Simulation summary

## elementary step Mo(NH2)I2* + H* → Mo(NH2)I* + HI* on β-Mo2N(001) with mixed Mo/N termination
harmonic transition-state theory on optB88-vdW//rev-vdW-DF2 results
remark: the same calculation in rev-vdW-DF2 missed its lab check on barriers; the program warned about an electronic state; no saddle, and the path may rise further
200 °C forward rate constant per site at unit coverages, log10(k/s⁻¹): -6.7
300 °C forward rate constant per site at unit coverages, log10(k/s⁻¹): -3.1
400 °C forward rate constant per site at unit coverages, log10(k/s⁻¹): -0.6
log10 of the reverse reaction rate per site in s⁻¹ at unit coverages and 300 °C: 12.1

## amorphous GaZnO_x (Ga/Zn = 1/1), Zn atom (bonded to 4 O; 3.42 Å from the defect) at an O vacancy holding two H (charge 0; as two H on metals; the missing O was bonded to 1 Ga and 2 Zn; nearest metals Ga at 1.8 Å, Zn at 2.0 Å, Zn at 2.1 Å, Zn at 2.8 Å and Zn at 3.7 Å)
LAK on r2SCAN geometries results
remark: such values missed their lab check; a learned potential made the glass
C_Q(⁶⁷Zn): -12.4 MHz

## CdS (F-43m), shear plane (111), shear direction [1-10], remaining stresses zero
RPBE results
remark: not checked against measurements
shear strain (engineering) at peak stress: 35 %

## rhombohedral LaAlO3 (R-3c), substitutional nitrogen impurity at the oxygen site neighboring a substitutional nitrogen impurity at the oxygen site, lowest-energy structure taken separately for each charge
HSE06 results
remark: not checked against measurements
E(3+/2+) - E_VBM: 1.71 eV

## non-crystalline Zr2Al2O7, one triplet O2 molecule, energetically preferred site in one glass model, centered 0.97 Å from the nearest atom of the unperturbed network, closest approach O–Al at 2.00 Å
r2SCAN+rVV10 results
remark: not checked against measurements; a learned potential made the glass; bonds of the glass change; the search can miss sites where the gas takes an electron or reacts
insertion energy (from the gas phase, negative when bound): 1.55 eV
E_sol(with ZPE) − E_sol(without ZPE): 0.07 eV

## IrAl(110)/SiO2(0001) coincidence interface (α-quartz, O-terminated), Co on Ir site, one solute atom per 1.27 nm², with SiO2 strained 1.4% and -0.6% to fit a 10:6 surface-cell match at 0° rotation
r2SCAN results
remark: not checked against measurements; an idealized interface, with no sites tried inside the SiO2; the partner has distorted; the host has moments that may be an artifact
impurity segregation energy at the most favourable site with respect to a substitutional lattice site in bulk IrAl (negative = exothermic): -1.17 eV

## amorphous Ga-Zn oxide (Ga:Zn = 5:1), O atom (neighbours Ga at 1.84 Å (which has 4 O), Ga at 1.88 Å (5 O), Ga at 1.93 Å (5 O)), defect-free, quenched sample 8, 1 eV broadening, energy scale calibrated to ZnO's measured peak
r2SCAN with a full core hole results
remark: not checked against measurements; a learned potential made the glass
maximum cross-section σ_max of the 1st of 2 O K-edge absorption peaks: 1.10 Mb
cross section at the 2nd of 2 maxima in the O K-edge NEXAFS: 0.97 Mb

## Ru (P6_3/mmc), defect pair of copper and off-center chlorine, each replacing one ruthenium atom,, cell with 96 lattice sites, actual separation 2.73 Å, nominal site separation 2.65 Å, 2 bridging host atoms, Cl 4-fold coordinated to Ru
r2SCAN results
remark: this method missed its lab check on indium's pairs in Cu and Ag; may include binding to the vacancy beside Cl
Eb (positive if bound): 0.395 eV